aqueous conversion of [Co(C7H5O2)(H2O)5]⁺ (octahedral, quartet, ligand bound by 1 carboxyl O) to [Co(C7H5O2)(H2O)4]⁺ (octahedral, quartet, ligand bound by 2 carboxyl O), balanced by liquid water; ligand, in any protonation state: benzoate by r2SCAN-D4/SMD//B3LYP-D4 with no outer waters (remark: not checked against measurements) => standard Gibbs free energy change at 25 °C -1.1 kJ mol⁻¹
T-phase (P4mm) PbZr0.5Ti0.5O3 (001) layer between two grounded Cr (001) contacts, 17 cation planes thick, ending in (Zr,Ti)O2, ordered alloy, bcc Cr strained to fit the film, abrupt single-domain model by r2SCAN+rVV10 (remark: not checked against measurements; carriers spilled into the film in r2SCAN+rVV10, so barriers and fields reflect a pinned band edge, not the interface) => out-of-plane zero-field polarization of the structure at the film center 80.4 μC/cm², D (mid-film) 79.2 μC/cm²